First-principles data

rev-vdW-DF2 predicts that the CHCH2OH* + O* → CCH2OH* + OH* step on the (0001) surface of Ru (remark: this method missed its lab check) has an activation barrier with respect to the separately adsorbed reactants of 1.49 eV.
r2SCAN+rVV10//rev-vdW-DF2 gives the reaction CH3C(CH2)CH2* + O* → tmm* + OH* on Mo(111) (tmm: trimethylenemethane) (remark: the same calculation in rev-vdW-DF2 missed its lab check) an activation barrier with respect to the separately adsorbed reactants of 0.79 eV.